{"compound": "amorphous SiO₂ after drying, with 1.4 free OH/nm² and exposed, strained Si centers", "system": "Si atom (in Cl3Si; bonded to 3 Cl, and to O of the surface) of reacted SiHCl3 (split into Cl3Si (on O) and H (on Si)), coverage 0.69 per nm²", "method": "r²SCAN ΔSCF on r²SCAN+rVV10 geometries", "remark": "not checked against measurements; one small patch, and a learned potential made the glass; the surface is metastable, as it has a lower form; other products may be lower", "core-level Si 2p3/2 binding-energy shift (relative to Si bonded to H and 3 Cl in gaseous SiHCl3) [eV]": -0.22, "initial-state part of the Si 2p3/2 shift (relative to Si bonded to H and 3 Cl in gaseous SiHCl3) [eV]": 0.38, "final-state (screening) part of the Si 2p3/2 shift (relative to Si bonded to H and 3 Cl in gaseous SiHCl3) [eV]": -0.60}
{"compound": "hydroxylated α-Al₂O₃ (0001) facet with bridge-bonded OH at a surface concentration of 15.3/nm²", "system": "Si atom (in C2H7OSi; bonded to O and 2 C, and to O of the surface) of the adsorbed product of the step O-SiMe2(NMe2)* + H2O → O-SiMe2(OH)* + HNMe2 (earlier: SiMe2(NMe2)2 binds at O-H and loses NMe2 as HNMe2), coverage 0.73 per nm²", "method": "HSE06 ΔSCF on r²SCAN+rVV10 geometries", "remark": "not checked against measurements; the product may have lower forms", "core-level Si 2p3/2 binding-energy shift (relative to Si bonded to 2 N and 2 C in gaseous SiMe2(NMe2)2) [eV]": -0.51}
{"compound": "amorphous HfO₂ with a surface OH density of 6.7 nm⁻²", "system": "Si atom (in C3H7Cl2Si; bonded to C and 2 Cl, and to O of the surface) of reacted Si(nPr)Cl3 (split into C3H7Cl2Si (on O) and Cl (on Hf)), coverage 0.84 per nm²", "method": "PBEsol ΔSCF on r²SCAN+rVV10 geometries", "remark": "not checked against measurements; one small patch, and a learned potential made the glass; other products may be lower", "core-level Si 2p3/2 binding-energy shift (relative to Si bonded to C and 3 Cl in gaseous Si(nPr)Cl3) [eV]": -1.91}